Computed values

Task: estimate the LAK on r2SCAN geometries result for an O atom (bonded to 3 In and 1 Ga; 2.62 Å from the defect) at an O vacancy (charge 0; the missing O was bonded to 1 In, 2 Ga and 1 Zn; nearest metals Ga at 1.6 Å, Ga at 1.6 Å, In at 2.2 Å, Zn at 2.4 Å and In at 3.7 Å) in amorphous In-Ga-Zn oxide (In:Ga:Zn = 2:1:1) (remark: such values missed their lab check; a learned potential made the glass; the sign means little, as η is near 1).
Answer: NQCC C_Q for ¹⁷O -2.16 MHz

Task: estimate the r2SCAN ΔSCF on r2SCAN+rVV10 geometries result for a C atom (in C5H7O2; bonded to O and 2 C; one of 2 alike) of reacted acetylacetone (enol) (split into C5H7O2 (on Ga) and H (on N)) on bare GaN(10-10) surface (surface concentration Γ = 1.01 nm⁻²) (remark: not checked against measurements; other products may be lower).
Answer: initial-state part of the C 1s shift (relative to C bonded to O and 2 C in gaseous Hacac, C-O 1.25 Å, C-C 1.43 to 1.50 Å) 0.79 eV

Q: What does r2SCAN+rVV10 give for antipolar orthorhombic (Pbca) HfO2 with Gd on 6.25% of the cation sites and compensating vacancies on 1.56% of the O sites (clamped to the polar phase's (111) plane at -2% biaxial strain, in its own lowest orientation, one quasi-random Hf30Gd2O63 cell)?
A: The average Bader charge per Gd atom is 2.20 e, the average Bader charge per Hf atom is 2.72 e and the average Bader charge per O atom is -1.36 e.

Q: What does ωB97X-D3(BJ) give for the gas-phase protolysis Ti(CH3)2Cp2 + N2H4 → Ti(NH2NH)(CH3)2Cp + CpH?
A: The reaction entropy change ΔS at 298 K and a pressure of 1 bar is 33.3 J/(mol K) and the zero-point vibrational energy contribution to the heat of reaction is -12.0 kJ/mol.

Task: estimate the DFT (r2SCAN) result for an O atom (bonded to 1 Ga and 2 Zn; 2.73 Å from the defect) at an O vacancy holding two H (charge +2; as one H on metal and a hydroxyl; the missing O was bonded to 2 In and 1 Ga; nearest metals Ga at 1.8 Å, In at 2.1 Å, In at 2.5 Å, Ga at 2.9 Å and Zn at 3.1 Å) in a-InGaZnO (In:Ga:Zn = 2:3:1) (remark: such values missed their lab check; a learned potential made the glass).
Answer: NQCC C_Q for ¹⁷O 5.67 MHz and EFG tensor asymmetry 0.61

Task: estimate the r2SCAN on r2SCAN+rVV10 geometries result for a vacuum-separated ZrO2 (101) slab containing 6 cation planes and constructed from the tetragonal structure (space group P42/nmc) (indexed on a 3.6 × 3.6 × 5.2 Å cell, with 2 H2O taken up on each face, doped with 2 Y for Zr and 1 O vacancy per 45 Å² cell, dopants in the second cation layer) (remark: not checked against measurements; includes a lasting rearrangement of the host; sensitive to the arrangement of H).
Answer: doping-induced change in the vacuum level difference (dopant-side surface minus opposite surface) -0.76 eV

Q: What does harmonic transition-state theory on r2SCAN+rVV10//rev-vdW-DF2 give for the reaction Si3H8* → SiH3SiH2SiH2* + H* on Si-terminated PtSi(011) (axes b < a < c) precovered with 4.4 PF3 per nm² (periodic surface cell of 1.58 square nanometres) (remark: the same calculation in rev-vdW-DF2 missed its lab check on clean surfaces' barriers; the layer has a lower arrangement that the search missed; the search may have missed a lower arrangement of the layer; the saddle is mainly another motion than the bond's breaking)?
A: The log10 of the rate constant of the forward reaction in s⁻¹ at 200 °C is 7.5, the log10 of the rate constant of the forward reaction in s⁻¹ at 300 °C is 8.0, the log10 of the rate constant of the forward reaction in s⁻¹ at 400 °C is 8.4 and the log10(reaction probability per collision from the gas) at 300 °C, site blocking by the layer ignored is -4.7.

Q: What does harmonic transition-state theory on r2SCAN+rVV10//rev-vdW-DF2 give for the reaction Si2H6* → 2 SiH3* on Rh(111) precovered with 1.3 hfac per nm² (1.57 nm² cell, hfac: hexafluoroacetylacetonate) (remark: the same calculation in rev-vdW-DF2 missed its lab check on clean surfaces' barriers; it may split as it lands; the path may rise further; only an estimate, as no saddle converged; the slab's lower magnetic state isn't used; further bonds break past the saddle)?
A: The log10 of the rate constant of the forward reaction in s⁻¹ at 200 °C is 10.6, the log10 of the rate constant of the forward reaction in s⁻¹ at 300 °C is 10.7 and the log10 of the rate constant of the forward reaction in s⁻¹ at 400 °C is 10.8.

Q: What does hybrid DFT (HSE06) give for a nearest-neighbor Hf_Si–V_N pair in β-Si3N4 (charge -2, spin 1/2, on the N site with 3 Si at a mean 1.74 Å, about Cs symmetry, nucleus: N with 3 Si at 1.72 to 1.74 Å, 3.6 Å from the atom with the most spin, mean of 2 alike)?
A: The ¹⁴N isotropic hyperfine coupling constant is 6.67 MHz, the ¹⁴N dipolar HFCC A_dip (A∥ = A_iso + 2A_dip) is 1.23 MHz, the ¹⁴N NQCC is -2.34 MHz, the asymmetry parameter of the electric-field-gradient (EFG) tensor is 0.13, the atomic spin population (Voronoi partitioning) is 0.038 electrons and the s contribution to the site's PAW-sphere spin magnetisation is 0.002 electrons.

Q: What does DFT (r2SCAN) give for a nearest-neighbor C_As–O_As pair in AlAs (net charge 0 e)?
A: The net atomic charge from Bader analysis for one Al atom 1.9 Å from the center of the defect is 2.00 e, the 2-atom average of the Al net atomic charge (Bader) at 2.8 Å from the defect center is 2.08 e, the 2-atom average of the Al net atomic charge (Bader) at 2.9 Å from the defect center is 2.06 e, the 2-atom average of the As net atomic charge (Bader) at 3.1 Å from the defect center is -1.95 e, the 2-atom average of the As net atomic charge (Bader) at 3.5 Å from the defect center is -2.00 e and the net atomic charge from Bader analysis for one Al atom 3.8 Å from the center of the defect is 2.09 e.

Q: What does DD-r2SCAN give for a nearest-neighbor Lu_Hf–Lu_Hf pair in monoclinic HfO2 in P2_1/c, no. 14 (N↑ − N↓ equivalent to 0 μB at q = 0 and 1 μB at q = -1, higher-lying local minimum at q = -1) (remark: one charge is never the lowest (negative U); such values missed their lab check)?
A: The vertical transition energy for radiative electron capture, initial charge state 0 is 0.32 eV.

Q: What does harmonic transition-state theory on rev-vdW-DF2 give for the reaction Ti(CH3)Cl3* + AlI2* → Ti(CH3)Cl2* + AlClI2* on Al-terminated Al3Ti(110) (remark: this method missed its lab check on barriers)?
A: The log₁₀(k_1/s⁻¹), forward step, per site with θ = 1 for each adsorbed reactant, T = 200 °C is 8.3, the log₁₀(k_1/s⁻¹), forward step, per site with θ = 1 for each adsorbed reactant, T = 300 °C is 9.1, the log₁₀(k_1/s⁻¹), forward step, per site with θ = 1 for each adsorbed reactant, T = 400 °C is 9.7 and the log10 of the reverse rate constant in s⁻¹ at 300 °C, per site at unit coverages is 11.0.